[rev-vdW-DF2] SiHF3* → SiHF2* + F* on Si/Ti-terminated Ti5Si3(0001) (remark: the program warned about an electronic state; the barrier may be too low, as DFT didn't follow the whole path; it probably has a faster way to split): transition-state Si–F bond length for the bond being broken = 2.40 angstrom, ν‡ (magnitude of the imaginary frequency, fixed slab) = 63 1/cm, net atomic Bader charges summed over the adsorbate in the transition state = -1.28 e, ZPE correction to the forward barrier = -0.02 eV
[rev-vdW-DF2] SiF3CH3* → SiF2CH3* + F* on Co/Si-terminated CoSi2(110): transition-state Si–F bond length for the bond being broken = 1.76 angstrom, ν‡ (magnitude of the imaginary frequency, fixed slab) = 65 1/cm, net atomic Bader charges summed over the adsorbate in the transition state = -0.48 e, ZPE correction to the forward barrier = -0.04 eV